Compound & Space group & Method & Result \\
\hline
hexagonal Cs$_{3}$Ir$_{2}$H$_{9}$ (cesium iridium hydride) & #194 & r2SCAN & mean Bader charge (Cs) 0.82 e; mean Bader charge (Ir) 0.15 e; mean Bader charge (H) -0.31 e \\
monoclinic MnTaS$_{4}$ (manganese tantalum sulfide) & #10 & r2SCAN+rVV10 & mean Bader charge (Mn) 1.33 e; mean Bader charge (Ta) 2.17 e; mean Bader charge (S) -0.87 e \\